1. amorphous multicomponent oxide with In, Ga and Zn cations in a mole ratio of 3:1:1, Ga atom (neighbours O at 1.87, 1.90, 1.92 and 2.02 Å; H at 1.67 Å; nearest metal Zn at 2.92 Å; 1.68 Å from the defect) at an O vacancy holding one H (charge +1; as H on metal; the missing O was bonded to 3 In and 1 Ga; nearest metals Ga at 1.7 Å, In at 2.3 Å, In at 2.6 Å, In at 2.7 Å and In at 3.3 Å): LAK ΔSCF on r2SCAN geometries (remark: not checked against measurements; a learned potential made the glass; without the cell's charged background, about 0.2 eV higher per unit of positive charge) Ga 2p BE shift vs. mean Ga BE of the defect-free film -0.06 eV
2. amorphous multicomponent oxide with In, Ga and Zn cations in a mole ratio of 2:3:1, Ga atom (with a share of the trapped electrons; neighbours O at 1.86, 1.92 and 1.94 Å; nearest metal In at 2.70 Å; 3.41 Å from the defect) at interstitial H (charge -1; as a hydroxyl; nearest metals Zn at 2.5 Å, Ga at 2.6 Å, In at 2.8 Å, In at 2.9 Å and In at 3.0 Å): HSE06 ΔSCF on r2SCAN geometries (remark: not checked against measurements; a learned potential made the glass; metals trap two of the electrons, and in HSE06 such forms are almost never as stable as charge +1; includes a lasting rearrangement of the glass; without the cell's charged background, about 0.2 eV higher per unit of positive charge) Ga 2p BE shift vs. mean Ga BE of the defect-free film -0.73 eV
3. a-Ga-Zn-O (cation ratio Ga:Zn = 1:5), random atom, no defects: r2SCAN ΔSCF (remark: not checked against measurements; a learned potential made the glass) average Ga 2p binding energy shift of 4 sites with respect to the Ga average in the defect-free film -0.08 eV, ΔBE(Ga 2p) relative to the Ga mean in the defect-free film (min of 4 sites) -0.29 eV, Ga 2p core-level binding energy shift relative to the Ga average in the defect-free film (maximum over 4 sites) 0.09 eV, Ga 2p XPS BE shift variability between sites (1 SD, n = 4) 0.19 eV, average O 1s binding energy shift of 16 sites with respect to the O average in the defect-free film 0.13 eV, ΔBE(O 1s) relative to the O mean in the defect-free film (min of 16 sites) -0.27 eV
4. low-density a-InGaZnO4 model with ρ = 5.24 g·cm⁻³, Ga atom (with a share of the trapped electrons; neighbours O at 1.84, 1.86 and 2.02 Å; nearest metal In at 2.64 Å; 1.48 Å from the defect) at an O vacancy (charge 0; the missing O was bonded to 1 In, 1 Ga and 2 Zn; nearest metals Ga at 1.5 Å, In at 1.9 Å, Zn at 2.4 Å, Zn at 2.5 Å and Zn at 3.6 Å): LAK ΔSCF on r2SCAN geometries (remark: not checked against measurements; a learned potential made the glass) Ga 2p BE shift vs. mean Ga BE of the defect-free film 0.14 eV
5. a-Ga-Zn-O (cation ratio Ga:Zn = 2:1), Ga atom (with a share of the trapped electrons; neighbours O at 1.88, 1.89 and 1.92 Å; nearest metal Ga at 2.59 Å; 1.58 Å from the defect) at an O vacancy (charge 0; the missing O was bonded to 2 Ga and 2 Zn; nearest metals Ga at 1.4 Å, Ga at 1.6 Å, Zn at 2.1 Å, Zn at 2.6 Å and Ga at 3.4 Å): HSE06 ΔSCF on r2SCAN geometries (remark: not checked against measurements; a learned potential made the glass) Ga 2p BE shift vs. mean Ga BE of the defect-free film -0.47 eV
6. Ge (germanium), Ga–As defect pair (GaGe–AsGe), at the measured lattice, charge 0, atom: Ga with 3 Ge at 2.42 Å and 1 As at 2.50 Å, part of the defect: r2SCAN ΔSCF (remark: such values missed their lab check, which had only other elements; one k-point can split like atoms by about 0.3 eV) Ga 2p core-level shift with respect to Ga_Ge in the -1 charge state 0.53 eV, initial-state component of the Ga 2p XPS chemical shift, referenced to gallium substituting for germanium in the -1 charge state 0.47 eV, final-state component of the Ga 2p CLS (vs. Ga_Ge with q = -1) 0.06 eV
7. amorphous multicomponent oxide with In, Ga and Zn cations in a mole ratio of 1:1:4, Ga atom (neighbours O at 1.80, 1.82, 1.85 and 1.94 Å; nearest metal Zn at 2.67 Å; 3.08 Å from the defect) at an O vacancy (charge +2; the missing O was bonded to 2 Ga and 1 Zn; nearest metals Zn at 2.6 Å, Ga at 3.0 Å, Zn at 3.1 Å, Ga at 3.1 Å and In at 3.1 Å): HSE06 ΔSCF on r2SCAN geometries (remark: not checked against measurements; a learned potential made the glass; includes a lasting rearrangement of the glass; without the cell's charged background, about 0.2 eV higher per unit of positive charge) Ga 2p BE shift vs. mean Ga BE of the defect-free film 0.17 eV
8. GaN (gallium nitride), vacancy–O defect pair (VN–ON), charge 0, atom: Ga with 2 N at 2.00 Å, 1 O at 2.20 Å and 1 Ga at 2.65 Å, 1.7 Å from the defect: HSE06 ΔSCF on r2SCAN geometries (remark: such values missed their lab check, which had only other elements) Ga 2p core-level shift relative to the perfect crystal -0.11 eV